DFT results

| Crystal | Space group | Method | Result |
|---|---|---|---|
| La8IrZn2 | No. 12 | r²SCAN | density of states at the Fermi level 0.84 per eV per atom |
| Rb2CdUTe4 | No. 10 | r2SCAN+rVV10 | band center ε_5f − E_F of occupied U states -1.15 eV; number of electrons in occupied 5s states per Te atom 1.8; band center ε_5s − E_F of occupied Te states -10.82 eV; number of electrons in occupied 5p states per Te atom 4.8; band center ε_5p − E_F of occupied Te states -2.31 eV |